## C on Si's site with added H near the interface of nitrided SiO2 on the polar faces of 4H-SiC, 0.7 Å into the 4H-SiC from interface 1, the Si face, (0001), of 4H-SiC against nitrided SiO2
hybrid DFT (HSE06) results
remark: one site in one model; the passivant doesn't stay bonded at the defect; this method missed its lab check
(+1/0) charge transition level above the VBM of 4H-SiC: 1.53 eV
(0/-1) charge transition level above the VBM of 4H-SiC: 2.48 eV